PBEsol predicts that the band of the bend of OH bonded to Si (the highest in wavenumber of 4 such; one mode per cell) at the reacting site before the step O-H* + Hf(NEtMe)4 → O-Hf(NEtMe)3* + HNEtMe on amorphous SiO2 with 4.1 OH per nm² (1.5 nm² cell) (remark: not checked against measurements; one small patch, and a learned potential made the glass; rough, from few k-points) has an IIR per cell (in-plane, x + y) of 200 km/mol.
r²SCAN+rVV10 predicts that the band of the Al-O stretch of OH bonded to two Al (mixed with the bend of OH bonded to two Al; motion of the slab's own bonds; the higher in wavenumber of 2 such; one mode per cell) at the reacting site after the step O-H* + MoOCl4 → O-MoOCl3* + HCl on hydroxylated α-Al2O3(0001) (15.3 bridging OH/nm²) (1.4 nm² cell) (remark: not checked against measurements; the product may have lower forms; less sure, as it couples to atoms that were held) has an absolute IR intensity A per cell (E-field perpendicular to the surface) of 4.1 km/mol.